vdW-DF3-opt2 gives In2GaP2Sb [I-4m2] (at 0.5 GPa) a calculated bandgap energy of 0.00 eV.

hybrid DFT (HSE06) gives AuGeP [R3m] a calculated bandgap energy of 0.00 eV.

DSH gives KO [P6_3/mmc] a calculated bandgap energy of 7.19 eV.

hybrid DFT (HSE06) predicts that MgMoBr6 [R-3] (remark: doubtful) has a calculated bandgap energy of 0.77 eV.

GW (G₀W₀@HSE06) predicts that Zr2SiGeO8 [I-4m2] (under biaxial strain of +1% in the (110) plane) has a calculated bandgap energy of 7.18 eV.

HISS gives In4AlAs5 [R3m] (on the lattice of In4AlP5) a calculated bandgap energy of 1.81 eV.

hybrid DFT (HSE06) gives Zn3Cu [P63/mmc] a calculated bandgap energy of 0.00 eV.

In experiments on HfTiO4 (orthorhombic, Pbcn), the optical gap is 3.42 eV (nanostructure, nanocrystalline sputtered film, allowed indirect transition, optical transmission). DFT (LDA) gives HfTiO4 [Pmn2_1] (at the lattice parameters of HfZrO4) a calculated bandgap energy of 1.23 eV.

DFT (r2SCAN) gives In5GaP4As2 [P3m1] a calculated bandgap energy of 0.41 eV.

In experiments on unstrained TiO2 (anatase, I41/amd), the band gap is 3.2 eV (bulk value). GLLB-SC gives anatase TiO2 [I41/amd] (+2% biaxial strain in the (100) plane) a calculated bandgap energy of 4.31 eV.

AM05 predicts that Nb4CN3 [Amm2] has a calculated bandgap energy of 0.00 eV.

HSE06+D3(BJ) gives Al4SeS3H4 [P1] a calculated bandgap energy of 2.71 eV.